DFT results

SiH(NMe2)3 adsorbed on Ru(0001), with a quarter layer of O in hcp hollows (2×2), intact molecule, surface coverage 0.99 nm^-2 | rev-vdW-DF2 (remark: at best metastable, as a reacted form is lower in r2SCAN+rVV10) | shortest bond from adsorbate H to surface Ru: 2.05 Å
SiH3(NEt2) adsorbed on bare RuAl(110), intact molecule, surface coverage 1.00 nm^-2 | r2SCAN+rVV10 (remark: at best metastable, as a reacted form is lower in r2SCAN+rVV10) | shortest bond from adsorbate H to surface Ru: 1.95 Å | largest-magnitude change in C-H bond length on adsorption (signed): 0.068 Å | largest-magnitude change in C-N bond length on adsorption (signed): -0.032 Å | largest-magnitude change in Si-N bond length on adsorption (signed): 0.028 Å